Computed values

crystal	case	theory	min. nonbonded d(H···B), H in adsorbate, B in surface [angstrom]
RuCp2 adsorbed on a free monolayer of h-BN	molecularly adsorbed at 0.74 per nm²	r²SCAN+rVV10	2.76